Calculated properties

When ferroelectric orthorhombic (Pca2_1) Hf0.5Zr0.5O2(111) sandwiched between short-circuited Pt(111) electrodes (6 cation planes thick, ordered alloy, fcc Pt strained to fit the film, abrupt single-domain model, polarization counted from cubic fluorite, with W in place of all the outermost cations and 1 O added for each outermost cation at its top interface) is calculated with r²SCAN+rVV10 (remark: not checked against measurements; an electrode reconstructed; sensitive to spin; such voltages were far off in lab checks, mostly with the wrong sign), the internal bias voltage at zero displacement field (top minus bottom electron barrier height) is -0.36 V.
When a shorted capacitor of polar (Pca21) Hf0.5Zr0.5O2 (001) between Mo(110) electrodes (8 cation planes thick, ordered alloy, bcc Mo strained to fit the film, abrupt single-domain model, polarization counted from cubic fluorite, with Ti in place of all the outermost cations at its top interface) is calculated with TASK on r²SCAN+rVV10 geometries (remark: not checked against measurements; such voltages were far off in lab checks, mostly with the wrong sign), the internal bias voltage at zero displacement field (top minus bottom electron barrier height) is 0.09 V.
When a shorted capacitor of polar (Pca21) Hf0.5Zr0.5O2 (001) between W(110) electrodes (8 cation planes thick, ordered alloy, bcc W strained to fit the film, abrupt single-domain model, polarization counted from cubic fluorite, with W in place of all the outermost cations and 1 O added for each outermost cation at its top interface) is calculated with r²SCAN+rVV10 (remark: not checked against measurements; such voltages were far off in lab checks, mostly with the wrong sign), the internal bias voltage at zero displacement field (top minus bottom electron barrier height) is 0.24 V.